Computed values

m-HfO2 (100) slab in vacuum (P21/c, 6 cation layers), pristine surfaces, ε_biaxial = -3% | r2SCAN+rVV10 (remark: not checked against measurements) | mean interplanar spacing of cation planes 1 and 2 over both film surfaces, indexed from each surface inwards: 2.277 angstrom | mean interplanar spacing of cation planes 2 and 3 over both film surfaces, indexed from each surface inwards: 2.821 angstrom | mean interplanar spacing of cation planes 3 and 4 over both film surfaces, indexed from each surface inwards: 2.309 angstrom
a free-standing (010) film of 6 cation layers cut from monoclinic (P21/c) ZrO2, with 2 H2O taken up on each face per 27 Å² cell | r2SCAN+rVV10 (remark: not checked against measurements; sensitive to the arrangement of H) | separation of cation layers 1 and 2 (layer 1 at the face with the higher vacuum level): 2.625 angstrom | separation of cation layers 2 and 3 (layer 1 at the face with the higher vacuum level): 2.621 angstrom | separation of cation layers 3 and 4 (layer 1 at the face with the higher vacuum level): 2.618 angstrom | separation of cation layers 4 and 5 (layer 1 at the face with the higher vacuum level): 2.619 angstrom | separation of cation layers 5 and 6 (layer 1 at the face with the higher vacuum level): 2.634 angstrom
a free-standing (-101) film of 8 cation layers cut from monoclinic (P21/c) Hf0.5Zr0.5O2, Hf and Zr in alternate planes, with 1 NH3 taken up on each face per 35 Å² cell | r2SCAN+rVV10 (remark: not checked against measurements) | mean interplanar spacing of cation planes 1 and 2 over both film surfaces, indexed from each surface inwards: 1.848 angstrom | mean interplanar spacing of cation planes 2 and 3 over both film surfaces, indexed from each surface inwards: 1.984 angstrom | mean interplanar spacing of cation planes 3 and 4 over both film surfaces, indexed from each surface inwards: 1.992 angstrom | mean interplanar spacing of cation planes 4 and 5 over both film surfaces, indexed from each surface inwards: 1.953 angstrom